* NbW2Pt2Si6 (Cm): PET-OMAD-S (machine-learned potential) Hill-averaged shear modulus GH 75.52 GPa, Young's modulus E in the Hill approximation 200.9 GPa, maximum phonon frequency at Γ (simulation cell) 395.9 cm⁻¹, isotropic Poisson ratio (VRH) 0.330, polycrystalline longitudinal sound velocity 5.263 km/s, aggregate shear-wave velocity VS 2.651 km/s
* kesterite copper zinc tin sulphide, Au_Cu (site 2 of 2), site fraction 1/8: PBE0-1/3 (remark: doubtful) calculated maximum gap around the Fermi energy 2.518 eV